Computed values

Compound; Symmetry; Case; Theory; Remark; Result; experiment
zinc blende Si₀.₅Ge₀.₅; -; -; GW (G0W0 from PBEsol); -; theoretical band gap Eg 1.0 eV; Si0.5Ge0.5 (alloy, amorphous): optical gap = 1.45 eV (film, hydrogenated a-Si,Ge:H, about 50 at.% Ge, glow discharge, Tauc plot)
orthorhombic Co₂Fe₂NiPt; Amm2; +2% biaxial strain parallel to (001), zero out-of-plane strain; PBE; -; "N(E) within ~0.4 eV of EF 0.960 states/eV per atom; DOS spin polarization near EF -62.47 %; maximum local spin moment 2.842 μB; mean in-plane stress σ∥ (positive = tensile) 7.363 GPa"; -
monoclinic Fe₂MnNi₃; C2/m; (100)-plane biaxial strain: -0.5%; PBEsol; -; "N(E) within ~0.4 eV of EF 1.070 states/eV per atom; DOS spin polarization near EF 10.36 %; maximum local spin moment 2.515 μB; E_strained − E_unstrained 0.517 meV atom⁻¹; mean in-plane stress σ∥ (positive = tensile) -1.580 GPa"; -
Hf5Al2C3; R-3m; at 12 GPa; PBE; -; "a 3.213 angstrom; lattice parameter c 49.80 angstrom; ρ 10.99 g/cm3; mean nearest-neighbour distance 2.362 angstrom; shortest bond length from Hf to its first coordination sphere 2.198 angstrom; largest Hf–ligand distance in the first coordination shell 2.304 angstrom"; -
hexagonal Ga₃Gd₂Ru; P6₃/mmc; -; PBE+U; -; "a 5.540 angstrom; lattice parameter c 8.758 angstrom"; -
CoCuAl6; P-6m2; -; LDA; -; N(E) within ~0.2 eV of EF 0.384 states/eV per atom; -
monoclinic zirconium disulfide; P2₁/c; -; HSE06@PBE; -; theoretical minimum vertical band gap 2.013 eV; -
tetragonal HfO₈Si₂Sn; I4̄m2; -1.5% uniaxial deformation along [001], cell otherwise fixed; HSE06@PBE; -; theoretical band gap Eg 5.0 eV; -
rhombohedral ordered ZnSe₀.₅Te₀.₅; R3m; -; Stillinger-Weber (force field); -; average volume per atom 26 Å³ per atom; -
tetragonal ordered In₀.₅Al₀.₅Sb; P4̄m2; -; PBE; doubtful: it includes the strain energy of another functional's geometry; E − E(F4̄3m) -5.91 meV atom⁻¹; -
orthorhombic zinc selenate; Cmcm; -; r²SCAN+D3(BJ); -; theoretical minimum vertical band gap 2.832 eV; -
MgCdZn4O6; Cm; -; r2SCAN; -; average volume per atom 13 Å³ per atom; -
trigonal titanium dioxide; P3₁21; uniaxial strain ε = +0.5% along [0001]; PBE; -; "a 5.739 angstrom; lattice parameter c 6.351 angstrom; ρ 2.196 g/cm3; mean nearest-neighbour distance 1.821 angstrom; shortest bond length from O to its first coordination sphere 1.821 angstrom; largest O–ligand distance in the first coordination shell 1.821 angstrom"; unstrained TiO2 (rutile, P42/mnm): density = 4.17 g/cm³ (given as specific gravity)
tetragonal CaHfO₂S; P4/mmm; under 9 GPa pressure; PBE; -; lowest optical phonon frequency at Γ (imaginary shown as negative) -230.6 cm^-1; -
tetragonal H₂RbTl; P4/mmm; -; PBE; -; "C13 0.25 GPa; C33 58.43 GPa; C44 1.02 GPa; Poisson's ratio (Voigt–Reuss–Hill average) 0.333; longitudinal wave velocity of the polycrystalline aggregate 2.214 km/s; transverse acoustic velocity vT in polycrystalline form 1.107 km/s"; -
ScGe2SbS5; -; sheet, +2% uniaxial strain along a shortest lattice vector; r2SCAN; -; theoretical band gap Eg 1.0 eV; -
cubic Ag₂AlLi; Fm3̄m; -; PBEsol; -; "C44 63.53 GPa; Poisson's ratio (Voigt–Reuss–Hill average) 0.310; longitudinal wave velocity of the polycrystalline aggregate 4.466 km/s; transverse acoustic velocity vT in polycrystalline form 2.344 km/s; θD from elastic constants 315.3 K"; -
orthorhombic Co₃Rh; Cmmm; (010)-plane biaxial strain: +0.8%; PBEsol; -; theoretical band gap Eg 0.0 eV; -
Sb₂SeTe₂; -; 2D form, ε_biax = +0.5% in plane; revPBE; doubtful; electron affinity (EA) 4.2 eV; -
tetragonal CoFe₂Ni; P4/mmm; -; PBEsol; -; average volume per atom 11 Å³ per atom; -
orthorhombic ordered Ga₀.₇₅Al₀.₂₅P; Pmm2; uniaxial strain ε = -1% along [001]; PBE; -; "a 3.907 angstrom; lattice parameter b 7.810 angstrom; lattice parameter c 5.446 angstrom; ρ 3.598 g/cm3; mean nearest-neighbour distance 2.378 angstrom; shortest bond length from Al to its first coordination sphere 2.376 angstrom"; -
monoclinic ordered Sn₀.₅Ge₀.₅O₂; C2/m; -; PBE; doubtful: it includes the strain energy of another functional's geometry; formation energy per atom -1.2 eV atom⁻¹; -
Hf2ZrS2Se4; -; sheet, +2.25% uniaxial strain in its plane, at right angles to a shortest lattice vector; CHGNet 0.3.0 (machine-learned potential); -; "E_strained − E_unstrained 1.595 meV atom⁻¹; 2D uniaxial stress σ (positive in tension) 0.526 N/m"; -
orthorhombic Fe₂Ni₃Pt₃; Pmm2; (001)-plane biaxial strain: +1.6%; PBEsol; -; "a 3.699 angstrom; lattice parameter b 5.373 angstrom; lattice parameter c 5.171 angstrom; ρ 14.10 g/cm3; mean nearest-neighbour distance 2.490 angstrom; shortest bond length from Pt to its first coordination sphere 2.452 angstrom"; -